With harmonic transition-state theory on rev-vdW-DF2, we obtain for the decomposition of SiCl3CH3* into SiCl2CH3* and Cl* over the Mo/Si-terminated (110) facet of MoSi2 in its tetragonal phase (remark: this method missed its lab check on barriers; the saddle has no imaginary mode on a rigid slab) a log10 of the forward rate constant in s⁻¹ (200 °C) of 8.1, a log10 of the forward rate constant in s⁻¹ (300 °C) of 8.8, a log10 of the forward rate constant in s⁻¹ (400 °C) of 9.4, a log10 of the backward rate constant in s⁻¹ (300 °C, per site at unit coverages) of 5.4 and a log10 of the reaction probability per collision from the gas (300 °C) of 0.0.